Simulation summary

With r²SCAN+rVV10, we obtain for Cr adatom on free-standing 1L 1H-WS2 with a WS6 nanopore (one W and all six S bonded to it absent) (remark: not checked against measurements; the empty opening is metastable; the atom falls into the opening, which then holds it; leaving the opening costs more) a through-sheet diffusion barrier from where the atom lands of 0.00 eV.

Calculations on one V atom on free-standing graphene with a divacancy whose 4 rim atoms each carry one H with r²SCAN+rVV10 (remark: not checked against measurements; assumes that the spin changes freely; leaving the opening costs more) yield a through-sheet diffusion barrier from where the atom lands of 0.84 eV.

Calculations on free-standing defect-free h-BN monolayer with one Ir adatom, at 6% biaxial tensile strain with rev-vdW-DF2 on r²SCAN+rVV10 geometries (remark: not checked against measurements) yield a through-sheet diffusion barrier from where the atom lands of 2.30 eV.

Calculations on one Cu atom on free-standing monolayer h-BN with a six-atom hole (one ring) whose 6 rim atoms each carry one H with HSE06+rVV10 on r²SCAN+rVV10 geometries (remark: not checked against measurements) yield a through-sheet diffusion barrier from where the atom lands of 0.69 eV.

Calculations on one Al atom on free-standing pristine monolayer GaS with rev-vdW-DF2 on r²SCAN+rVV10 geometries (remark: not checked against measurements) yield a through-sheet diffusion barrier from where the atom lands of 1.62 eV.

Calculations on single Zn atom on free-standing ML 1H-WSe2 with one empty Se column with rev-vdW-DF2 on r²SCAN+rVV10 geometries (remark: not checked against measurements; assumes that the spin changes freely) yield a through-sheet diffusion barrier from where the atom lands of 1.90 eV.

With rev-vdW-DF2 on r²SCAN+rVV10 geometries, we obtain for isolated Pt atom on free-standing monolayer 1H-MoS2 containing a tilt grain boundary of misorientation angle 21.8° made of 5- and 7-membered rings with Mo-Mo homoelemental bonds (remark: not checked against measurements; leaving the opening costs more) a through-sheet diffusion barrier from where the atom lands of 1.63 eV.

With RPBE on r²SCAN+rVV10 geometries, we obtain for one Ti atom on free-standing pristine monolayer 1H-WSe2 (remark: not checked against measurements; a trap on the path costs more to leave; the highest hop lies on one face, not in the crossing; assumes that the spin changes freely) a through-sheet diffusion barrier from where the atom lands of 0.43 eV.

With r²SCAN+rVV10, we obtain for single Cr atom on freestanding 1H-phase WSe2 monolayer with both Se atoms removed from each of two neighbouring columns (remark: not checked against measurements; assumes that the spin changes freely; leaving the opening costs more) a through-sheet diffusion barrier from where the atom lands of 1.29 eV.

With RPBE on r²SCAN+rVV10 geometries, we obtain for one Na atom on free-standing monolayer 1H-WS2 with O in place of one S of the upper face (remark: not checked against measurements) a penetration barrier from above, relative to the landing site of 8.53 eV and an activation energy for passing through the sheet from below, starting from the landing site of 8.22 eV.

With r²SCAN+rVV10 on rev-vdW-DF2 geometries, we obtain for one Na atom on free-standing pristine monolayer 1H-NbS2 (remark: not checked against measurements; noisy, as this method makes the sheet falsely magnetic) a through-sheet diffusion barrier from where the atom lands of 6.14 eV.

With RPBE on rev-vdW-DF2 geometries, we obtain for one Y atom on free-standing pristine monolayer 1H-TaS2 (remark: not checked against measurements) a through-sheet diffusion barrier from where the atom lands of 3.95 eV.

Calculations on lone Co atom on substrate-free pristine single-layer graphene with r²SCAN+rVV10 (remark: not checked against measurements; assumes that the spin changes freely) yield a through-sheet diffusion barrier from where the atom lands of 7.87 eV.

With r²SCAN+rVV10, we obtain for single Mo atom on S-deficient freestanding monolayer 1T-HfS2, one S atom removed from the top surface (remark: not checked against measurements; assumes that the spin changes freely) a penetration barrier from above, relative to the landing site of 2.54 eV and an activation energy for passing through the sheet from below, starting from the landing site of 2.90 eV.

Calculations on one W atom on free-standing graphene with a hexavacancy (one ring removed) with r²SCAN+rVV10 (remark: not checked against measurements; the atom falls into the opening, which then holds it; leaving the opening costs more) yield a through-sheet diffusion barrier from where the atom lands of 0.00 eV.

With rev-vdW-DF2 on r²SCAN+rVV10 geometries, we obtain for one Al atom on free-standing monolayer 1H-MoS2 with O in place of both S atoms of one column (remark: not checked against measurements) a through-sheet diffusion barrier from where the atom lands of 3.93 eV.

With RPBE on r²SCAN+rVV10 geometries, we obtain for Zr on free-standing divacancy graphene (remark: not checked against measurements; leaving the opening costs more) a through-sheet diffusion barrier from where the atom lands of 2.20 eV.

Calculations on lone Na atom on substrate-free pristine single-layer graphene with rev-vdW-DF2 on r²SCAN+rVV10 geometries (remark: not checked against measurements) yield a through-sheet diffusion barrier from where the atom lands of 12.62 eV.

Calculations on isolated Cr atom on a suspended pristine 1H-MoTe2 monolayer with rev-vdW-DF2 on r²SCAN+rVV10 geometries (remark: not checked against measurements; the top is a crossing of two electronic states; a trap on the path costs more to leave; assumes that the spin changes freely) yield a through-sheet diffusion barrier from where the atom lands of 1.26 eV.

Calculations on one Cr atom on free-standing pristine monolayer 1T-PtSe2 with rev-vdW-DF2 on r²SCAN+rVV10 geometries (remark: not checked against measurements; may not be converged; a trap on the path costs more to leave; assumes that the spin changes freely) yield a through-sheet diffusion barrier from where the atom lands of 0.12 eV.

Calculations on one Na atom on free-standing monolayer 1H-MoS2 with one Mo vacancy with RPBE on r²SCAN+rVV10 geometries (remark: not checked against measurements; leaving the opening costs more) yield a through-sheet diffusion barrier from where the atom lands of 1.07 eV.

With rev-vdW-DF2 on r²SCAN+rVV10 geometries, we obtain for Ir adatom on free-standing graphene with a F-passivated six-atom pore (one ring missing), one F on each of the 6 rim atoms (remark: not checked against measurements; a trap on the path costs more to leave; the highest hop lies on one face, not in the crossing) a through-sheet diffusion barrier from where the atom lands of 1.54 eV.

With HSE06+rVV10 on r²SCAN+rVV10 geometries, we obtain for isolated Nb atom on free-standing monolayer 1H-MoS2 containing a tilt grain boundary of misorientation angle 21.8° made of 5- and 7-membered rings with Mo-Mo homoelemental bonds (remark: not checked against measurements; leaving the opening costs more) a through-sheet diffusion barrier from where the atom lands of 1.01 eV.

Calculations on single Cd atom on free-standing ML 1H-WS2 with one empty S column with rev-vdW-DF2 on r²SCAN+rVV10 geometries (remark: not checked against measurements) yield a through-sheet diffusion barrier from where the atom lands of 5.37 eV.